DFT results

According to r2SCAN+rVV10, a surface Al atom (bonded to H and 8 Al; 0.3 Å above the adsorbate-free surface's top heavy atom) beside the adsorbed product of the step SiH4 → SiH3* + H* on bare Al(111) slab (areal coverage of 0.91 per square nanometer) (remark: the product may have lower forms) has a r(Al-H) of 1.62 Å, a min. Al-Al bond distance of 2.82 Å and a longest Al–Al bond length of 3.01 Å.